Calculated properties

crystal	space group	case	method	average volume per atom [Å³ per atom]
orthorhombic Mo3WS8	Imm2	+2% biaxial strain in the (010) plane	PET-OMat-S+D3(BJ) (machine-learned potential)	18.1